First-principles data

a free pair of neutral titanium and tin atoms (for the lowest-energy unrestricted determinant found) was studied in scalar-relativistic r²SCAN, where its number of unpaired electrons (n_α − n_β) at r = 2 Å equals 4, its number of unpaired electrons (n_α − n_β) at r = 2.2 Å equals 4 and its number of unpaired electrons (n_α − n_β) at r = 2.4 Å equals 4.

The reaction O-H* + AlHMe2 → O-AlMe2* + H2 (AlHMe2 = hydridodimethylaluminium) on methylated a-SiO2 representing SiOCH, with surface densities of 2.8 nm⁻² for Si-CH3 and 1.4 nm⁻² for OH (surface cell area 1.45 nm²) was studied in ωB97M-V//r²SCAN+rVV10 (remark: r2SCAN+rVV10 missed its lab check on barriers; one patch of a glass that a learned potential made; the slab may have a lower form), where its activation barrier relative to the adsorbed state equals 0.52 eV and its ΔE‡ relative to the separated reactants equals -0.59 eV.